PBE predicts that YScInN3 (P-3m1) (P-3m1 order with 0% unlike pairs) has a crystal density of 6.142 g/cc, a mean nearest-neighbour distance of 2.341 Å, a lattice parameter along the a axis of 3.343 Å and a lattice parameter c of 16.24 Å. PBE gives CoAgRu2 (P6/mmm) a crystal density of 9.038 g/cc, a mean nearest-neighbour distance of 2.512 Å, a lattice parameter along the a axis of 5.213 Å, a lattice parameter c of 8.642 Å and a mean distance between the Ru site and its first-shell neighbors of 2.722 Å. PBEsol gives Ce₂SnO₆ (P3̄m1) a crystal density of 7.322 g/cc and a lattice parameter along the a axis of 3.750 Å. PBEsol predicts that Lu₂AlAs₃ (P6̄m2) has a crystal density of 7.803 g/cc, a mean nearest-neighbour distance of 2.757 Å, a lattice parameter along the a axis of 3.866 Å, a lattice parameter c of 9.894 Å and an average of the 6 shortest interatomic distances from the Lu site of 2.809 Å. r²SCAN gives Sn2SiN4 (Fd-3m) a crystal density of 6.700 g/cc, a mean nearest-neighbour distance of 1.923 Å, a lattice parameter along the a axis of 8.607 Å and an average of the 6 shortest interatomic distances from the Sn site of 2.176 Å. LDA predicts that SiGe (R-3m) has a crystal density of 3.991 g/cc, a mean nearest-neighbour distance of 2.378 Å, a lattice parameter along the a axis of 3.897 Å, a lattice parameter c of 19.11 Å and an average of the 4 shortest interatomic distances from the Si site of 2.374 Å. PBEsol gives CuBe4As3 (P-6m2) a crystal density of 4.671 g/cc, a mean nearest-neighbour distance of 2.403 Å, a lattice parameter along the a axis of 4.086 Å, a lattice parameter c of 7.976 Å and a mean distance between the Be site and its first-shell neighbors of 2.543 Å. PBE predicts that Pd has a crystal density of 11.51 g/cc, a mean nearest-neighbour distance of 2.790 Å, a lattice parameter along the a axis of 3.946 Å and an average of the 12 shortest interatomic distances from the Pd site of 2.790 Å. Measurements on it find a density of 12.02 g/cm³ (wrought metal) and a = 3.88 Å.